{"compound": "hydroxylated m-HfO2(-111) with terminal and bridging OH coverages of 2.3 and 2.3 nm⁻²", "system": "surface O atom (bonded to H and Hf, and to Si of the adsorbate; 0.1 Å above the adsorbate-free surface's top heavy atom) beside intact adsorbed Si(OEt)4, areal coverage of 0.76 per square nanometer", "method": "HSE06 ΔSCF on r2SCAN+rVV10 geometries", "remark": "its lab check passed, but had no case like this", "E_B(O 1s) (adsorbate-free surface E_vac = 0, calibrated to one experimental line) [eV]": 537.18, "E_B(O 1s) − E_B(substrate O 1s) [eV]": 1.98}
{"compound": "Ga2O3 in the amorphous state", "system": "O atom (bonded to 3 Ga; 3.02 Å from the defect) at interstitial H (charge -1; as H on metal; nearest metals Ga at 1.6 Å, Ga at 2.0 Å, Ga at 2.7 Å, Ga at 2.8 Å and Ga at 3.2 Å)", "method": "LAK on r2SCAN geometries", "remark": "such values missed their lab check; a learned potential made the glass; usually not the lowest form at this charge", "C_Q (e²qQ/h) of ¹⁷O [MHz]": 3.92}
{"compound": "Si0.5Ge0.5(100) with Si–OH and Ge–H on every dimer, alternating sides along the dimer row", "system": "O atom (in C2H4O2; bonded to H and C; accepting an H bond from O) of reacted acetic acid (inserted into a surface Ge-Si bond), areal coverage of 0.82 per square nanometer", "method": "r2SCAN+rVV10", "remark": "one random arrangement of the alloy; other products may be lower", "O–H bond length [Å]": 0.97, "O–C bond length [Å]": 1.43, "H-to-acceptor distance in the hydrogen bond received from oxygen [Å]": 2.17, "perpendicular height above the outermost heavy atom of the adsorbate-free substrate [Å]": 0.3}
{"compound": "bare Cu(111)", "system": "reaction [C4H9S]* + Ru(EtCp)2 → EtCp* + [C4H9S]Ru(EtCp) (Ru(EtCp)2 = bis(ethylcyclopentadienyl)ruthenium) at a full inhibitor layer of butanethiol (bound by BuSH → C4H9S* + ½ H2; 6.1 per nm²), less one molecule per cell,, 1.48 nm² cell", "method": "rev-vdW-DF2//r2SCAN+rVV10", "remark": "not checked against measurements; a higher saddle may lie on the way; an inhibitor lifts off the surface, over an unknown barrier; an unconfirmed saddle; includes a rearrangement of the surface; the top may be a constrained point on the way into the layer", "ΔE‡ relative to the separated reactants [eV]": 2.27, "E_TS − E_IS, with the adsorbed state as initial state (IS) [eV]": 2.95}
{"compound": "an isolated pair of neutral Br and Ba atoms", "system": "lowest electronic state found, relative to the separate atoms", "method": "scalar-relativistic MP2", "remark": "not checked against measurements", "interatomic potential at 0.4 Å [eV]": 5283.6, "interatomic potential at 0.45 Å [eV]": 3747.3, "interatomic potential at 0.5 Å [eV]": 2756.6, "interatomic potential at 0.6 Å [eV]": 1601.8, "interatomic potential at 0.8 Å [eV]": 585.2, "interatomic potential at 0.9 Å [eV]": 373.0}
{"compound": "ordered Hf0.5Zr0.5O2", "space_group": "Pc", "system": "Hf-site Si neighboring the H interstitial, atomically ordered alloy, global-minimum geometry for each charge state q", "method": "DFT-r2SCAN", "remark": "not checked against measurements", "ΔV_rel (q = +1, E_F = E_V) [Å^3]": -1.2, "relaxation volume ΔV_rel of the +1 charge state, Fermi energy at the conduction band edge [Å^3]": 0.9, "dE_f/dε_∥ ((001) biaxial strain, tension positive, charge state +1, E_F = E_VBM) [meV/%]": -1, "dE_f/dε (uniaxial stress ∥ [100], tensile ε > 0, q = +1, E_F = E_VBM) [meV/%]": -106}
{"compound": "the reaction CNH* → CN* + H* on Al/Rh-terminated RhAl(110)", "method": "harmonic transition-state theory on optB88-vdW//rev-vdW-DF2", "remark": "the same calculation in rev-vdW-DF2 missed its lab check on barriers", "log10(k_1/s⁻¹), forward step, T = 200 °C": 3.6, "log10(k_1/s⁻¹), forward step, T = 300 °C": 5.2, "log10(k_1/s⁻¹), forward step, T = 400 °C": 6.3, "log10(k_rev/s⁻¹) at 300 °C, per site at unit coverages": 4.5}
{"compound": "SnS-type SnSe monolayer", "system": "subjected to +1% biaxial strain, after structural optimization of a polar input geometry", "method": "r2SCAN+rVV10", "remark": "not checked against measurements", "σ_AC (2D stress along armchair, positive for tension) [N/m]": 0.35, "2D stress in the zigzag direction (tensile positive) [N/m]": 0.57}
{"compound": "hydrogenated amorphous silicon carbonitride (a-SiCN:H, 21 at.% H, Si46N32C26H28 cell)", "system": "one NO molecule, most stable site in a single supercell, center 2.41 Å from the nearest unperturbed host atom, shortest guest–host distance d(N–H) = 2.19 Å, static", "method": "r2SCAN+rVV10", "remark": "the glass is a bond-switching model; the search can miss sites where the gas takes an electron or reacts; for the intact gas, which may also react with the glass", "net Bader charge on the molecule [e]": -0.05, "molecular spin moment ratio μ_mol/μ_free": 0.97, "length of the intramolecular bond (r_intra) [Å]": 1.167, "largest shift in position of a host atom [Å]": 0.12, "energy cost of deforming the glass [eV]": 0.01}
{"compound": "GeFCl3 → GeCl3 + F (gas phase)", "method": "ωB97M-V//ωB97X-D3(BJ)", "remark": "not checked against measurements", "dissociation energy at 0 K [eV]": 5.06}
{"compound": "Cl substituting for Co at the coincidence interface of Si-terminated CoSi2(111) with Ta-terminated WC-type TaN(0001)", "system": "solute coverage 1 atom per 0.86 nm², 7:12 coincidence cell, 10.9° rotation, TaN strained -2.2% and -2.2%", "method": "DFT-r2SCAN", "remark": "not checked against measurements; an idealized interface, with no sites tried inside the TaN; the conductor would break within itself first", "surface segregation energy of a substitutional solute from bulk CoSi2 onto the CoSi2 fracture surface (< 0 when bound) [eV]": -4.05}
{"compound": "the reaction CH2* → CH* + H* on Si-terminated hexagonal MoSi2(10-11)", "method": "rev-vdW-DF2", "d_TS(C-H), breaking bond [Å]": 1.60, "magnitude of the TS imaginary frequency with the slab atoms held fixed [cm⁻¹]": 1044, "total net Bader charge of the adsorbed species in the TS geometry [e]": -1.53, "ZPE correction to E_a,fwd [eV]": -0.15}
{"compound": "*AlHBr2 → *AlHBr + *Br on Al3Ta(110) (Al-terminated)", "method": "rev-vdW-DF2", "d_TS(Al-Br), breaking bond [Å]": 4.92, "magnitude of the TS imaginary frequency with the slab atoms held fixed [cm⁻¹]": 18, "total net Bader charge of the adsorbed species in the TS geometry [e]": -1.16, "ZPE correction to E_a,fwd [eV]": -0.02}
{"compound": "Au", "space_group": "Fm-3m", "system": "free-standing 1.07 nm diameter [100] nanowire, 21 atoms per repeat", "method": "RPBE on rescaled r2SCAN geometries", "remark": "this method missed its lab check on elements' work functions", "work function [eV]": 4.83}
{"compound": "the reaction Al(CH3)3Cl* → Al(CH3)2Cl* + CH3* on Rh(211)", "method": "r2SCAN+rVV10//rev-vdW-DF2", "remark": "this method puts whole depositions too far uphill; a pose with a barely broken bond is lower; the slab's lower magnetic state isn't used", "ΔE of reaction with adsorbates at infinite separation [eV]": -1.73}
{"compound": "Nb2GaC MAX phase", "space_group": "P63/mmc", "system": "r2SCAN structure", "method": "LAK + Boltzmann transport with a constant mean free path", "remark": "the same calculation in r2SCAN missed its lab check; a component's sign depends on the scattering that is assumed; so anisotropic that a polycrystal's value can lie far from the mean", "ordinary low-field Hall coefficient R_H for B ∥ a at 295 K (negative for electrons) [×10⁻¹⁰ m³/C]": -1.06, "ordinary Hall coefficient R_0 in the low-field limit (T = 295 K, H ∥ c, negative for electrons) [×10⁻¹⁰ m³/C]": 0.974, "direction-averaged ordinary low-field Hall coefficient R_H at 295 K (negative for electrons) [×10⁻¹⁰ m³/C]": -0.382}